| Crystal | Space group | System | Method | Remark | Result |
|---|---|---|---|---|---|
| ZnNi4O5 | - | (001) thin film, about 7 Å thick ({110} on the underlying cubic axes), with Co for the outermost Ni | PBEsol+DMFT | - | maximum PM-phase persistent d-shell moment 2.887 Bohr magnetons; largest instantaneous d-electron local moment 2.908 Bohr magnetons |
| InIr4Ti3 | P4/mmm, #123 | cadmium substituting for indium (Cd_In), 1 in 4 | PBEsol+DMFT | - | maximum PM-phase persistent d-shell moment 0.096 Bohr magnetons; largest instantaneous d-electron local moment 1.561 Bohr magnetons |
| MnCu3Al4 | P4/mmm | - | PBEsol+DMFT | - | maximum PM-phase persistent d-shell moment 2.477 Bohr magnetons; largest instantaneous d-electron local moment 2.885 Bohr magnetons |
| Al3Cu2NiZr3 | P31m, #157 | - | PBEsol+DMFT | - | maximum PM-phase persistent d-shell moment 0.000 Bohr magnetons; largest instantaneous d-electron local moment 1.000 Bohr magnetons |
| fcc ruthenium monohydride | - | - | PBEsol+DMFT | - | maximum PM-phase persistent d-shell moment 0.125 Bohr magnetons; largest instantaneous d-electron local moment 1.548 Bohr magnetons; quasiparticle mass renormalisation 1.209 |
| CrBiF6 | R-3, #148 | neutral fluorine vacancy (V_F), 32-atom cell | PBEsol+DMFT | - | maximum PM-phase persistent d-shell moment 3.898 Bohr magnetons; largest instantaneous d-electron local moment 3.936 Bohr magnetons |
| InNi6Sb | P4/mmm, #123 | - | PBEsol+DMFT | - | maximum PM-phase persistent d-shell moment 0.141 Bohr magnetons; largest instantaneous d-electron local moment 0.999 Bohr magnetons |
| half-Heusler TiIrAs | F-43m | (110) surface, 4.2 Å film | PBEsol+DMFT | - | maximum PM-phase persistent d-shell moment 0.112 Bohr magnetons; largest instantaneous d-electron local moment 1.541 Bohr magnetons |
| PdCu4O8 | F-43m, #216 | - | PBEsol+DMFT | - | maximum PM-phase persistent d-shell moment 0.794 Bohr magnetons; largest instantaneous d-electron local moment 1.690 Bohr magnetons; quasiparticle mass renormalisation 1.543 |
| AlFeSr2O6 | P4/mmm, #123 | zinc substituting for aluminum (Zn_Al), 1 in 4 | PBEsol+DMFT | - | maximum PM-phase persistent d-shell moment 3.036 Bohr magnetons; largest instantaneous d-electron local moment 3.286 Bohr magnetons |
| rock-salt MnN | Fm-3m | - | PBEsol+DMFT | not the ground state | maximum PM-phase persistent d-shell moment 3.726 Bohr magnetons; largest instantaneous d-electron local moment 3.899 Bohr magnetons |
| MnCu4In | P63mc | neutral Cu-on-Mn antisite, 36-atom cell | PBEsol+DMFT | - | maximum PM-phase persistent d-shell moment 3.733 Bohr magnetons; largest instantaneous d-electron local moment 3.833 Bohr magnetons |
| NiRhP | P4/nmm, #129 | (100) surface, 3.5 Å film | PBEsol+DMFT | - | maximum PM-phase persistent d-shell moment 0.051 Bohr magnetons; largest instantaneous d-electron local moment 1.180 Bohr magnetons; quasiparticle mass renormalisation 1.220 |
| CoZr2S4 | Cm, #8 | - | PBEsol+DMFT | - | maximum PM-phase persistent d-shell moment 0.633 Bohr magnetons; largest instantaneous d-electron local moment 1.520 Bohr magnetons; quasiparticle mass renormalisation 1.756 |
| NiCoMo2 | I4/mmm, #139 | neutral cobalt vacancy (V_Co), 32-atom cell | PBEsol+DMFT | - | maximum PM-phase persistent d-shell moment 0.467 Bohr magnetons; largest instantaneous d-electron local moment 1.771 Bohr magnetons |
| L12 TiPt3 | Pm-3m | - | PBEsol+DMFT | - | maximum PM-phase persistent d-shell moment 0.113 Bohr magnetons; largest instantaneous d-electron local moment 1.555 Bohr magnetons |
| nickel(II) perrhenate | P-3m1, #164 | - | PBEsol+DMFT | - | maximum PM-phase persistent d-shell moment 1.811 Bohr magnetons; largest instantaneous d-electron local moment 1.876 Bohr magnetons |
| CuLaBaO4 | I4mm, #107 | neutral copper vacancy (V_Cu), 35-atom cell | PBEsol+DMFT | - | maximum PM-phase persistent d-shell moment 0.087 Bohr magnetons; largest instantaneous d-electron local moment 0.889 Bohr magnetons |
| Ru2ZrSc | Fm-3m, #225 | - | PBEsol+DMFT | - | maximum PM-phase persistent d-shell moment 0.050 Bohr magnetons; largest instantaneous d-electron local moment 1.444 Bohr magnetons; quasiparticle mass renormalisation 1.067 |
| Ni3Ru7 | P-6m2, #187 | platinum substituting for ruthenium (Pt_Ru) (site 4 of 4), 14.3% Pt | PBEsol+DMFT | - | maximum PM-phase persistent d-shell moment 0.354 Bohr magnetons; largest instantaneous d-electron local moment 1.588 Bohr magnetons |
| RhCoMgCa2 | C2/c, #15 | - | PBEsol+DMFT | - | maximum PM-phase persistent d-shell moment 0.924 Bohr magnetons; largest instantaneous d-electron local moment 1.493 Bohr magnetons; quasiparticle mass renormalisation 2.345 |
| Ni3PdSr2As4 | P-4m2, #115 | - | PBEsol+DMFT | - | maximum PM-phase persistent d-shell moment 0.192 Bohr magnetons; largest instantaneous d-electron local moment 1.002 Bohr magnetons |
| Ba3ScFe2O9 | P-3m1 | - | PBEsol+DMFT | - | maximum PM-phase persistent d-shell moment 3.414 Bohr magnetons; largest instantaneous d-electron local moment 3.621 Bohr magnetons |
| FeIr4Al3 | P4/mmm | neutral Fe vacancy, 32-atom cell | PBEsol+DMFT | - | maximum PM-phase persistent d-shell moment 2.935 Bohr magnetons; largest instantaneous d-electron local moment 3.072 Bohr magnetons |
| CoRuMg2Sb2 | C2/c, #15 | neutral antisite ruthenium on the antimony sublattice (Ru_Sb), 24-atom cell | PBEsol+DMFT | - | maximum PM-phase persistent d-shell moment 0.574 Bohr magnetons; largest instantaneous d-electron local moment 1.592 Bohr magnetons |
| Ag3Pd5 | Fmmm, #69 | - | PBEsol+DMFT | - | maximum PM-phase persistent d-shell moment 0.058 Bohr magnetons; largest instantaneous d-electron local moment 0.635 Bohr magnetons; quasiparticle mass renormalisation 1.095 |
| GaAuCr4C2 | P-6m2, #187 | - | PBEsol+DMFT | - | maximum PM-phase persistent d-shell moment 0.566 Bohr magnetons; largest instantaneous d-electron local moment 2.029 Bohr magnetons |
| SnNb2 | I4/mmm, #139 | - | PBEsol+DMFT | - | maximum PM-phase persistent d-shell moment 0.078 Bohr magnetons; largest instantaneous d-electron local moment 1.745 Bohr magnetons; quasiparticle mass renormalisation 1.114 |
| gamma-titanium monoaluminide | P4/mmm, #123 | rhodium substituting for titanium (Rh_Ti), 1 in 16 | PBEsol+DMFT | - | maximum PM-phase persistent d-shell moment 0.445 Bohr magnetons; largest instantaneous d-electron local moment 1.680 Bohr magnetons |
| Ti3Rh | Cmcm | (001) surface, 8.8 Å film | PBEsol+DMFT | - | maximum PM-phase persistent d-shell moment 0.315 Bohr magnetons; largest instantaneous d-electron local moment 1.722 Bohr magnetons; quasiparticle mass renormalisation 1.242 |
| Ni4Pt3Fe | Immm, #71 | (010) surface, 3.7 Å film | PBEsol+DMFT | - | maximum PM-phase persistent d-shell moment 2.992 Bohr magnetons; largest instantaneous d-electron local moment 3.102 Bohr magnetons |
| orthorhombic PdSe2 | Pbca | - | PBEsol+DMFT | - | maximum PM-phase persistent d-shell moment 0.093 Bohr magnetons; largest instantaneous d-electron local moment 0.893 Bohr magnetons |